{"formula": "cubic VMn", "sg": "Pm3̄m", "case": "under +1.8% shear between [001] and [110]", "xc": "SevenNet-0 (machine-learned potential)", "energy relative to the unstrained cell [meV/atom]": -0.090, "shear stress [GPa]": -0.157}
{"formula": "trigonal CdZnO₂", "sg": "P3m1", "case": "-2.4% (0001) biaxial strain", "xc": "DFT (PBE)", "remark": "doubtful: so small a gap may close between the k-points", "calculated band gap [eV]": 0.02}
{"formula": "trigonal LaFeO₃", "sg": "P3m1", "case": "using the LaScO₃ cell parameters", "xc": "DFT (PBEsol)", "mean distance to the nearest neighbour [Å]": 2.101, "mean distance from the Fe site to its 4 nearest neighbours [Å]": 2.053}
{"formula": "monoclinic ScTaBi₂Cl₂", "sg": "P2/m", "xc": "PBE+rVV10L", "density of states within about 0.2 eV of the Fermi level [states/eV per atom]": 0.507}